DFT results

titanium monoaluminide (TiAl) in P$\bar{6}$m2
functional: PBEsol
cell length a: 2.846 Å
unit-cell parameter c: 4.617 Å